Q: What does r²SCAN with semicore states give for a Ga atom (bonded to 4 O at 1.78 to 2.01 Å) in melt-quenched amorphous InGaZnO4 (quench rate 270 K/ps) (defect-free, melt-quenched sample 1) (remark: such values missed their lab check; a learned potential made the glass)?
A: The quadrupole coupling C_Q of ⁷¹Ga is 39.1 MHz.